Computed values

According to r2SCAN, the (001) surface of Fe2CuGe2 (Pmma) (ending in half a plane of Cu over Fe) has a mean of the two principal surface stresses (tension positive) of 0.1 N/m.
At the r2SCAN level, the (100) surface of Pd5AlGe (P4/mmm) (ending in half a plane of Pd2Al over Pd3Ge) shows a mean of the two principal surface stresses (tension positive) of 0.7 N/m.
At the r2SCAN+rVV10 level, the (101) surface of Sr3SnS4 (I4/mmm) (ending in half a plane of SnS over SrS) shows a mean of the two principal surface stresses (tension positive) of 0.4 N/m.
According to r2SCAN, the (101) surface of U2O2Te (I4/mmm) (ending in U over O) has a mean of the two principal surface stresses (tension positive) of -0.1 N/m.
At the r2SCAN+rVV10 level, the (100) surface of CuCa2 (Pnma) (outermost layer Cu, subsurface 2 Ca) shows a mean of the two principal surface stresses (tension positive) of 0.2 N/m.
At the r2SCAN level, the (121) surface of perovskite NiSmO3 (Pnma) (outermost layer O, subsurface 4 O and 2 Sm) shows a mean of the two principal surface stresses (tension positive) of 0.3 N/m.
According to r2SCAN, the (110) surface of BaGe (Cmcm) (outermost layer Ba, subsurface Ge) has a mean of the two principal surface stresses (tension positive) of 1.0 N/m.
At the r2SCAN+rVV10 level, the (010) surface of Mg3HgSe4 (Pmn21) (ending in MgHgSe2 over Mg2Se2) shows a mean of the two principal surface stresses (tension positive) of 0.1 N/m.